First-principles data

GaP with 1×10¹³ cm⁻³ Mg at +0.45% strain was studied in effective-mass theory with HSE06 parameters and dopant level, in ionisation statistics, where its carrier freeze-out point equals 51.2 K.